DFT results

HfSi2C3 (Imm2), La substituting for Hf, 1 in 9
functional: r²SCAN+rVV10
computed gap between filled and empty levels: 0.000 eV

In6N3PAs2 (Cm)
functional: PBEsol
computed gap between filled and empty levels: 0.000 eV